Simulation summary

formula  space group  system  functional  remark  result
Heusler MnCo2Sb  -  -  revPBE  -  Fermi velocity averaged over the Fermi surface 5.008 10⁵ m/s; highest spin magnetic moment among all atomic sites 3.384 μ_B
HfMo  P-6m2  -  PBEsol  doubtful  Fermi velocity averaged over the Fermi surface 2.832 10⁵ m/s
zinc tin nitride  P-6m2, no. 187  -  rVV10  doubtful  Fermi velocity averaged over the Fermi surface 2.759 10⁵ m/s
AuZn3  Pm-3m  -  rSCAN  -  Fermi velocity averaged over the Fermi surface 12.99 10⁵ m/s
SnBiBr  P3m1, no. 156  -  PBE+D3(BJ)  -  Fermi velocity averaged over the Fermi surface 3.746 10⁵ m/s
YAu2  P6/mmm  at 3 GPa  PBEsol  doubtful  Fermi velocity averaged over the Fermi surface 5.268 10⁵ m/s
YSn3  Fm-3m, no. 225  at a pressure of 2 GPa  r²SCAN+D3(BJ)+SOC  doubtful  Fermi velocity averaged over the Fermi surface 6.215 10⁵ m/s
MoAg  R-3m, no. 166  -  PW91  doubtful  Fermi velocity averaged over the Fermi surface 5.763 10⁵ m/s